Simulation summary

At the rVV10 level, C₁₈H₁₂N₂S₂ (P-1, No. 2) shows a mh* (harmonic average over directions) of 1.471 m_0.
According to vdW-DF3-opt1, KNi2Te2 (I4/mmm) (remark: without LO-TO splitting) has a top zone-centre optical mode of 217 cm^-1.
According to r2SCAN, Co3 Ge3 Ni1 Si1 Ti2 (P1, No. 1) (uniaxially strained by +1% along [100]) has a first-shell Ti bond distance (max.) of 3.220 Å and an average transverse strain of -0.249 %.
According to r2SCAN, Pt2 S6 V1 (R-3, No. 148) (ferromagnetic (10-10) planes stacked antiferromagnetically) (remark: doubtful: it includes the strain energy of another functional's geometry) has a total energy referenced to the ferromagnetically initialised calculation of -64.20 meV per V atom.